{"formula": "MgZnPb6S8", "sg": "P-1", "xc": "DFT-PBEsol", "remark": "doubtful: the cell and its end members may not have kept one structure", "MgPb3S4–ZnPb3S4 mixing energy (C2/m endmembers as reference) [meV per atom]": 1.175}